1. In3GaSbAs3 (Pm): LDA (remark: doubtful: the cell and its end members may not have kept one structure) energy of mixing from In3GaAs4 and In3GaSb4 in the Amm2 structure 11.10 meV/atom
2. ordered In0.75Ga0.25Sb0.75As0.25 (Pm): HSE06 energy of mixing from In3GaAs4 and In3GaSb4 in the Amm2 structure 13.27 meV/atom